r2SCAN+rVV10 gives the (100) surface of Rh4CoNi5 [C2/m] (12.8 Å film) a magnetic moment of 1.07 Bohr magnetons per atom.

PBEsol+SOC predicts that the (101) surface plane of AsCoNdO [P4/nmm, #129] (d_slab = 3.5 Å) (remark: doubtful: the run may have ended in a false, metastable or unconverged electronic or spin state) has a magnetic moment of 0.84 Bohr magnetons per atom.

r2SCAN gives the (110) surface of Co4Pt [I4/m] (12.0 Å film) a magnetic moment of 1.61 Bohr magnetons per atom.

r2SCAN predicts that the (10-10) surface plane of Co2CuTi3 [P-3m1, #164] (d_slab = 10.9 Å) (remark: doubtful) has a magnetic moment of 0.15 Bohr magnetons per atom.

PBEsol gives CrPt4Rh [Cm, #8] a magnetic moment of 0.21 Bohr magnetons per atom.

PBEsol gives HoMgSn [I4/mmm, #139] a magnetic moment of 1.23 Bohr magnetons per atom.

PBEsol gives the (10-10) surface plane of Cl6CrNaTl2 [P-3m1, #164] (d_slab = 11.9 Å) a magnetic moment of 0.30 Bohr magnetons per atom.

r2SCAN+rVV10 gives F4KMn [P21/c, #14] a magnetic moment of 0.67 Bohr magnetons per atom.

PBEsol gives the (11-20) surface of Co2Cu3Al2 [R3m] (3.9 Å film) a magnetic moment of 0.46 Bohr magnetons per atom.

PBEsol+SOC gives Ru2CoNi [P-6m2] a magnetic moment of 0.20 Bohr magnetons per atom.

r2SCAN predicts that Mn3ReSi4Sr4 [I-42m, #121] has a magnetic moment of 0.84 Bohr magnetons per atom.

HSE06 predicts that Ca12EuSr [R-3, #148] has a magnetic moment of 0.62 Bohr magnetons per atom.